compound  method  remark  substitutional hafnium energy relative to the most stable hafnium state there [eV]  substitutional hafnium–ruthenium vacancy pair energy relative to the most stable hafnium state there [eV]
diffusion of Hf along the (101̄2)[12̄10] symmetric tilt GB in hcp Ru  DFT (r2SCAN)  this method missed its lab check  0.00  1.24